hybrid DFT (HSE06) run on monoclinic ZrO2 (space group #14), defect pair of Ta on the Zr site and Mg on the Zr site (Ta_Zr–Mg_Zr), charge -2, spin 1/2, about C1 symmetry, nucleus: Zr with 7 O at 1.98 to 2.37 Å, 3.87 Å from the atom with the most spin (remark: hardly checked against measurements for such a metal; the isotropic part lacks core polarization) finished: b(⁹¹Zr) (axial hf coupling, A∥ = a + 2b) = 1.13 MHz